Computed values

G0W0 from r²SCAN run on SrSeO4 (P21/c), start: r²SCAN finished: smallest direct quasiparticle gap from G0W0 on top of r2SCAN = 7.42 eV, G₀W₀/r²SCAN gap difference Eg(direct) − Eg(fundamental) = 0.03 eV
G0W0 from r²SCAN run on SrGa2(SeO3)4 (P-1), start: r²SCAN finished: smallest direct quasiparticle gap from G0W0 on top of r2SCAN = 6.98 eV, G₀W₀/r²SCAN gap difference Eg(direct) − Eg(fundamental) = 0.03 eV
G0W0 from r²SCAN run on Rb2CuTaS4 (Fddd), start: r²SCAN finished: smallest direct quasiparticle gap from G0W0 on top of r2SCAN = 3.93 eV, G₀W₀/r²SCAN gap difference Eg(direct) − Eg(fundamental) = 0.19 eV
G0W0 from r²SCAN run on ScIn3S6 (R3), start: r²SCAN finished: smallest direct quasiparticle gap from G0W0 on top of r2SCAN = 2.61 eV, G₀W₀/r²SCAN gap difference Eg(direct) − Eg(fundamental) = 0.14 eV